r2SCAN-L predicts that Ni2GaS3 [Cc] has a density of electronic states g(E) within roughly 0.4 eV on either side of the Fermi level of 0.820 states/eV per atom. PBEsol gives Mn2Ag2AsS6 [C2/m] (C2/m order with 67% unlike pairs) (remark: not the ground state) a density of electronic states g(E) within roughly 0.4 eV on either side of the Fermi level of 0.534 states/eV per atom, a spin polarization P close to the Fermi level of -56.30 % and a maximum atom-resolved spin moment of 1.672 μB. PBEsol predicts that Co3Ge4IrNi4 [P3m1, trigonal] has a density of electronic states g(E) within roughly 0.4 eV on either side of the Fermi level of 0.790 states/eV per atom, a spin polarization P close to the Fermi level of -5.47 % and a maximum atom-resolved spin moment of 0.395 μB. r2SCAN gives CuNiO2 [C2/m] (spins up-up-down) a density of electronic states g(E) within roughly 0.4 eV on either side of the Fermi level of 0.391 states/eV per atom, a spin polarization P close to the Fermi level of 7.49 %, a maximum atom-resolved spin moment of 1.527 μB and a total energy relative to the ferromagnetically initialised calculation of 228.1 meV per Ni atom. HSE06 gives C2Cr3 [Pnma, orthorhombic] (at 1.5 GPa) a density of electronic states g(E) within roughly 0.4 eV on either side of the Fermi level of 0.380 states/eV per atom. optB88-vdW gives Ta3O8 [Pmma] a density of electronic states g(E) within roughly 0.4 eV on either side of the Fermi level of 0.421 states/eV per atom. r2SCAN+D3(BJ)-ATM gives TiAlRu [Pmma] a density of electronic states g(E) within roughly 0.4 eV on either side of the Fermi level of 0.603 states/eV per atom. r2SCAN gives Al5CoNbRu5 [I-4m2, tetragonal] (at 9 GPa) a density of electronic states g(E) within roughly 0.4 eV on either side of the Fermi level of 0.500 states/eV per atom. SCAN+rVV10 gives MnPd4 [P-1, triclinic] (uniaxial [010] strain of +1%) a density of electronic states g(E) within roughly 0.4 eV on either side of the Fermi level of 0.989 states/eV per atom and a maximum atom-resolved spin moment of 4.183 μB. PBEsol gives ordered Fe2CoSn0.25Ge0.75 [P-43m, cubic] a density of electronic states g(E) within roughly 0.4 eV on either side of the Fermi level of 0.689 states/eV per atom, a spin polarization P close to the Fermi level of -7.46 %, a G_Hill of 84.03 GPa, an aggregate Young's modulus Y (VRH) of 223.0 GPa, an elastic stiffness coefficient c11 of 270.5 GPa and an elastic stiffness coefficient c12 of 186.7 GPa. BEEF-vdW predicts that Ag3BiGa2Se6 [C2/m, monoclinic] has a density of electronic states g(E) within roughly 0.4 eV on either side of the Fermi level of 0.173 states/eV per atom. PBEsol predicts that Si5Te6 [C2/m, monoclinic] (same cell size and shape as Si5Se6) has a density of electronic states g(E) within roughly 0.4 eV on either side of the Fermi level of 0.331 states/eV per atom. PBEsol gives FeMn2Ni4Pd4Pt [P1, triclinic] a density of electronic states g(E) within roughly 0.4 eV on either side of the Fermi level of 0.836 states/eV per atom, a spin polarization P close to the Fermi level of -13.65 % and a maximum atom-resolved spin moment of 3.628 μB. r2SCAN+D3(BJ) predicts that HfSe8TaZr2 [P2/m, monoclinic] (ε = +2.4% along [100], all other strain components zero) has a density of electronic states g(E) within roughly 0.4 eV on either side of the Fermi level of 0.315 states/eV per atom, a strain energy of 5.304 meV/atom and a longitudinal stress in uniaxial tension (+) or compression (−) of 2.888 GPa. LDA gives CeSi2 [I41/amd, tetragonal] (remark: doubtful: the average over energy may be far from the value at the Fermi level itself, and can even change the other way) a density of electronic states g(E) within roughly 0.4 eV on either side of the Fermi level of 2.073 states/eV per atom. r2SCAN predicts that BFe2Ta [Cmcm, orthorhombic] has a density of electronic states g(E) within roughly 0.4 eV on either side of the Fermi level of 0.565 states/eV per atom, a spin polarization P close to the Fermi level of -13.33 %, a G_Hill of 145.1 GPa, an aggregate Young's modulus Y (VRH) of 358.3 GPa, a maximum atom-resolved spin moment of 2.041 μB and a Poisson's ratio (Hill) of 0.234.